{"compound": "tetragonal intermetallic LiYPb₂", "space_group": "P4/mmm", "method": "r2SCAN", "g(E_F) [per eV per atom]": 0.39}
{"compound": "tetragonal intermetallic YMg₂Ga₂", "space_group": "I4/mmm", "method": "r2SCAN", "g(E_F) [per eV per atom]": 0.31}